crystal & space group & case & method & remark & surface energy [J/m2] \\
\hline
B4 Hf1 Zr1 & P6/mmm, No. 191 & (20-23) surface plane & r2SCAN & - & 3.33 \\
As4 Co6 Mn1 & P-6m2, No. 187 & (30-31) surface plane & r2SCAN & - & 1.25 \\
Ge2 N2 O1 & Cmc2$_{1}$, No. 36 & (1 0 0) surface plane & r2SCAN & perhaps lowered by a distortion & 1.62 \\
C1 Si1 Ti2 & P6$_{3}$/mmc, No. 194 & (10-13) surface plane & r2SCAN & - & 2.38 \\
Al1 Cu1 S2 & Pna2$_{1}$, No. 33 & (2 1 0) surface plane & r2SCAN & - & 0.65 \\
F1 K1 & P6$_{3}$/mmc, No. 194 & (10-13) surface plane & r2SCAN & - & 0.39 \\
Ba1 Mg1 O2 & P3$_{1}$21, No. 152 & (02-21) surface plane & r2SCAN & - & 1.10 \\
Mg1 N1 Na4 & P4/nmm, No. 129 & (0 0 1) surface plane & r2SCAN & - & 0.18 \\